DFT results

NiCu$_{9}$ [Cm, no. 8], [001] axis strained by -3%, remaining dimensions unchanged / MACE-MPA-0 (machine-learned potential) / energy relative to the unstrained cell 6.852 meV/atom / uniaxial stress, positive in tension -6.363 GPa
Cr3Si-type V$_{3}$Ge, [110], [001] shear strain component = +3.6% / MACE-MPA-0 (machine-learned potential) / energy relative to the unstrained cell 3.285 meV/atom / shear stress 2.254 GPa